Simulation summary

r²SCAN+rVV10 run on C15H12Br2O in Cc finished: K/G = 2.85, longitudinal wave velocity = 3.02 km/s, transverse acoustic velocity = 1.47 km/s, average acoustic velocity = 1.66 km/s, Debye temperature = 221 K, minimum phonon thermal conductivity = 0.67 W/(m·K)
r2SCAN meta-GGA run on ZnCrSnS4 in Imma (remark: metallic, and in good metals electrons carry most of the heat) finished: K/G = 2.36, longitudinal wave velocity = 5.25 km/s, transverse acoustic velocity = 2.73 km/s, average acoustic velocity = 3.06 km/s, Debye temperature = 335 K, minimum phonon thermal conductivity = 0.81 W/(m·K)
r2SCAN meta-GGA run on Be2SeS in P-4m2 finished: K/G = 1.40, longitudinal wave velocity = 7.12 km/s, transverse acoustic velocity = 4.31 km/s, average acoustic velocity = 4.76 km/s, Debye temperature = 565 K, minimum phonon thermal conductivity = 1.4 W/(m·K)
r2SCAN meta-GGA run on Pd3Ge in Cmcm (remark: metallic, and in good metals electrons carry most of the heat) finished: K/G = 4.05, longitudinal wave velocity = 4.45 km/s, transverse acoustic velocity = 1.92 km/s, average acoustic velocity = 2.17 km/s, Debye temperature = 262 K, minimum phonon thermal conductivity = 0.76 W/(m·K)